First-principles data

IGZO (InGaZnO4) (#10), Zn-Zn pair (Zn_Ga–Zn_Ga), Ga and Zn ordered in rows, charge -1, spin 1/2, about Cs symmetry / HSE06 / net spin magnetization summed over all Ga sites 0.00 electrons / net spin magnetization summed over all In sites 0.00 electrons / net spin magnetization summed over all O sites 0.99 electrons / net spin magnetization summed over all Zn sites 0.01 electrons